Within r2SCAN+rVV10, an AcAu2(0001) slab [P6/mmm] is found to have an E_vac − EF of 3.9 eV. Within r2SCAN meta-GGA, the (01-13) surface of Li2PtAl2 [P-3m1] is found to have an E_vac − EF of 3.0 eV. Within r2SCAN+D4, the (10-13) surface of ScI2 [P-3m1] is found to have an E_vac − EF of 3.9 eV. a Zr2BN(10-12) slab [P6_3/mmc] was studied in r2SCAN meta-GGA, where its E_vac − EF equals 3.5 eV. a TaMoC2(10-12) slab [P6_3/mmc] was studied in r2SCAN meta-GGA, where its E_vac − EF equals 4.1 eV. Within r2SCAN meta-GGA, a Zr10C5As6(0001) slab [R-3m] is found to have an E_vac − EF of 4.8 eV. a ScHfOs2(210) slab [Fm-3m] was studied in r2SCAN meta-GGA, where its E_vac − EF equals 3.9 eV. Within r2SCAN meta-GGA, the (10-10) surface of MgPt2Si [P63/mmc] is found to have an E_vac − EF of 4.5 eV. a Nb2Re(105) slab [I4/mmm] was studied in r2SCAN meta-GGA, where its E_vac − EF equals 4.1 eV. Within r2SCAN meta-GGA, a LaSi2(21-31) slab [P6/mmm] is found to have an E_vac − EF of 3.6 eV. a SmBe2Si2(103) slab [I4/mmm] was studied in r2SCAN meta-GGA, where its E_vac − EF equals 4.0 eV. an Y3Pd4(10-10) slab [R-3] was studied in r2SCAN meta-GGA, where its E_vac − EF equals 3.2 eV.